Computed values

Task: estimate the MACE-MPA-0 (machine-learned potential) result for Al2CO [P-6m2].
Answer: E_f -1.30 eV/atom

Task: estimate the SevenNet-l3i5 (machine-learned potential) result for tetragonal BaSr5GaBiO2 [P4/mmm, No. 123].
Answer: E_f -1.42 eV/atom